First-principles data

Within DFT-HSE06, K2Ca2BiAs [No. 99] ((001) biaxial strain, ε = +0.75%) is found to have a calculated band gap E_g of 1.63 eV.
ZrHfNi2Ge4 [P4mm] was studied in DFT-HSE06, where its calculated band gap E_g equals 0.00 eV.
Within TASK, C2Si3 [No. 44] is found to have a calculated band gap E_g of 0.00 eV.
Within HSE12s, Sc2AlN [No. 194] is found to have a calculated band gap E_g of 0.00 eV.
Si5C3 [R3m] (+1% uniaxial strain along [0001]) was studied in HSE12s, where its calculated band gap E_g equals 0.00 eV.
Au2PSe4 [No. 121] was studied in MS1, where its calculated band gap E_g equals 0.00 eV.
Within DFT-HSE06, BeCuGe2As4 [I-42m] is found to have a calculated band gap E_g of 0.00 eV.
Within mTASK, MgAg2SiS4 [I-42m] is found to have a calculated band gap E_g of 3.42 eV.
zinc-blende CdSe ((110) biaxial strain, ε = +1%) was studied in DFT-HSE06, where its calculated band gap E_g equals 1.42 eV. When unstrained CdSe (sphalerite, F-43m) is measured, the band gap is 1.7 eV (300 K, direct).
Within DFT-HSE06, Pb2HgZn3Te6 [P3m1] is found to have a calculated band gap E_g of 0.88 eV.
Within DFT-PBEsol, Sr4SeTe3 [Cmmm] is found to have a calculated band gap E_g of 1.55 eV.
Within DFT-r2SCAN, ZrRuFePb [No. 216] is found to have a calculated band gap E_g of 0.00 eV.